We ran ωB97M-V/SMD//B3LYP-D4 on the transition state in the aqueous oxidation of the Si-H bond of SiH2(GeH3)-H (a cluster model of SiGe) by H2O2 with HCl (3 further explicit waters, etchant at 1 mol/L, its parts already together, one-step oxidation; at this point: Si-O forms, H-O forms, Si-H breaks, O-O breaks and H transfer) (remark: probably too high, as this functional overestimates saddles with a long O-O bond) and found that its Si-H Wiberg bond order (bond to the leaving group) is 0.65, its intrinsic atomic orbital partial charge on the central silicon atom is 0.50 e, its leaving-hydrogen IAO charge is -0.03 e and its Wiberg bond index (WBI) for the incipient Si–O bond is 0.11. When the intermediate in the aqueous cleavage of the Si-H bond of Si(GeH3)3-H (a cluster model of SiGe) by OH⁻ with N(CH3)4⁺ (3 further explicit waters, etchant at 1 mol/L, its parts already together, associative path; at this point: adduct) is calculated with ωB97M-V/SMD//B3LYP-D4, the Si-H Wiberg bond order (bond to the leaving group) is 0.91, the intrinsic atomic orbital partial charge on the central silicon atom is 0.58 e, the leaving-hydrogen IAO charge is -0.14 e and the Si–O Wiberg index for the newly created bond is 0.51.